DFT (PBEsol) gives the (11-20) surface of RaCa2As2 (space group P-3m1) (9.7 Å film) an E_surf of 0.7 J/m².

DFT (r2SCAN) predicts that an alpha-RuP4(010) slab (space group No. 14) (4.7 Å thick layer) has an electron affinity of 5.1 eV.